Na2O2 (space group Immm), (110) surface
functional: DFT-r2SCAN
surface energy σ: 0.47 J/m2

triclinic SrZnZr7O16 (space group P1)
functional: r2SCAN0
total magnetic moment per atom: 0.00 μ_B/atom